First-principles data

At the PBE+D3(BJ) level, MoTeSe (R3m) shows an elastic constant C33 of 61.52 GPa, an elastic constant C44 of 23.80 GPa and a Poisson's ratio (Hill average) of 0.218.